Within PET-OMat-S (machine-learned potential), the (110) surface plane of NiCo2Fe2 (I4mm) (6.9 Å film) is found to have a surface energy of 2.46 J/m2.

Within SG4, the (10-10) surface plane of AuCaSb (P6_3mc) (12.1 Å film) (remark: doubtful: it includes the strain energy of another functional's geometry) is found to have a surface energy of 0.89 J/m2.

Within HSE06, the (110) surface plane of In3CuAu2Y2Ca (Amm2) (3.6 Å film) (remark: doubtful: it includes the strain energy of another functional's geometry) is found to have a surface energy of 1.09 J/m2.

Within PET-OMat-S (machine-learned potential), the (100) surface plane of Ag2GeSSe2 (Cmc2_1) (18.2 Å film) is found to have a surface energy of 0.08 J/m2.